{"compound": "Cd₃Zn₅Te₈", "space_group": "Cm", "system": "Sb substituting for Te (site 6 of 8), site fraction 1/24", "method": "PBEsol", "remark": "doubtful: the moment doesn't fit the electron count, so bands are partly filled on this k-mesh", "total spin moment per cell [μB]": 0.555, "maximum site-projected spin moment [μB]": 0.089}
{"compound": "Ca₄LuB₃O₁₀", "space_group": "Cm", "system": "neutral O vacancy (site 5 of 6), periodic cell with 36 atoms", "method": "DD-RSH-CAM", "calculated largest eigenvalue gap in the neighborhood of the Fermi level [eV]": 5.109, "calculated energy separation between the highest filled and lowest empty states [eV]": 5.109}
{"compound": "PtNi2", "space_group": "C2/m", "system": "(010) surface, 3.7 Å film", "method": "HSE06", "remark": "doubtful: it includes the strain energy of another functional's geometry", "surface energy [J m⁻²]": 1.82}
{"compound": "Hf₂TiTe₆", "space_group": "P3̄m1", "system": "neutral Te vacancy (site 2 of 3), periodic cell with 36 atoms", "method": "r²SCAN+D3(BJ)", "mean outward relaxation of the nearest neighbours around the defect [angstrom]": 0.367, "largest atomic shift in the host crystal [angstrom]": 0.397}
{"compound": "Ti₈Al₂C₃N₃", "space_group": "P3m1", "method": "PBEsol", "heat of formation [eV per atom]": -1.25}
{"compound": "CaGdLi₂Pb₂", "space_group": "C2/m", "method": "HSE06", "calculated energy gap [eV]": 0.00}
{"compound": "Zn₂Si₂Bi₃P", "space_group": "P1", "method": "r²SCAN", "cell volume per atom [A^3/atom]": 27.1}
{"compound": "Sn3PtS3Se5", "space_group": "P3m1", "system": "Bi substituting for Pt, 1 in 4", "method": "optB86b-vdW", "remark": "doubtful: the moment doesn't fit the electron count, so bands are partly filled on this k-mesh", "total spin moment per cell [μB]": 0.682, "maximum site-projected spin moment [μB]": 0.060}
{"compound": "Sc3HfC2S2", "space_group": "P3m1", "system": "(11-20) surface, 8.5 Å film", "method": "PBEsol", "surface energy [J m⁻²]": 2.07}
{"compound": "CdHgZnS₃", "space_group": "P2₁", "method": "HSE06", "cell volume per atom [A^3/atom]": 23.6}
{"compound": "InGaSSe", "space_group": "Cm", "system": "2D form, 3-layer slab", "method": "PET-OMat-S+D3(BJ) (machine-learned potential)", "energy of cleavage [J m⁻²]": 0.42}
{"compound": "InAl3P2As2", "space_group": "Cm", "method": "PBEsol", "calculated direct gap E_g,dir [eV]": 1.700}